DFT results

Q: What does HSE06+D3 give for Cl (Cmce)?
A: The mean electron mass is 4.33 m_e.